Simulation summary

VCoNiSi6 in I4mm, +1% biaxial strain in the (001) plane | PBE | volume per atom 13.9 Å^3/atom
Al$_{3}$P$_{2}$As in P3m1, No. 156, [0001] axis strained uniaxially by +0.5% | PET-OMAD-S+D3(BJ) (machine-learned potential) | volume per atom 20.8 Å^3/atom